Simulation summary

Crystal & Space group & Functional & Density of states at the Fermi level [per eV per atom] \\
\hline
NbRu2Pd & P4/mmm & r2SCAN & 0.70 \\
Nb3PdAg & I4mm & r2SCAN & 0.56 \\
FeNi2GaN & P4/mmm & r2SCAN & 0.20 \\
Pt4CuZnAl2 & R-3m & r2SCAN & 0.41 \\
1T-titanium(IV) telluride & P$\bar{3}$m1 & r2SCAN+rVV10 & 0.42 \\
orthorhombic Ge$_{2}$LiNd & Pnma & r2SCAN & 0.28 \\
tetragonal Ca$_{2}$Ga$_{4}$NiRh$_{3}$ & P$\bar{4}$m2 & r2SCAN & 0.37 \\
tetragonal Au$_{2}$InMgSr & I$\bar{4}$m2 & r2SCAN & 0.52 \\
tetragonal FLiNb$_{2}$O$_{6}$Yb & I$\bar{4}$m2 & r2SCAN & 0.51 \\
orthorhombic BaSi$_{2}$Zn & Pnma & r2SCAN & 0.15 \\
Hf5ZrFe4 & P4/mmm & r2SCAN & 0.67 \\
ZrRh2 & C2/m & r2SCAN & 0.74 \\
hexagonal Mn$_{6}$Mo$_{6}$P$_{7}$ & P$\bar{6}$ & r2SCAN & 0.39 \\
orthorhombic Ca$_{11}$In$_{9}$Zn$_{4}$ & Cmmm & r2SCAN & 0.44 \\
Zr4CoZn & P4/mcc & r2SCAN & 1.31 \\
trigonal AsH$_{2}$Np$_{2}$Se & P$\bar{3}$m1 & r2SCAN & 0.62 \\
tetragonal As$_{4}$BaNi$_{8}$ & I4/m & r2SCAN & 0.63 \\
MgNiAl2 & Pnma & r2SCAN & 0.22 \\
tetragonal InZn$_{5}$ & P4/mmm & r2SCAN & 0.28 \\
tetragonal Ag$_{4}$Al$_{8}$La & I4/mmm & r2SCAN & 0.31 \\
hexagonal AgSn & P6$_{3}$/mmc & r2SCAN & 0.36 \\
triclinic CoCuLa$_{3}$ & P$\bar{1}$ & r2SCAN & 0.89 \\
tetragonal Al$_{8}$Cu$_{4}$Np & I4/mmm & r2SCAN & 0.23 \\
monoclinic In$_{8}$PdSn$_{2}$ & C2/m & r2SCAN & 0.39 \\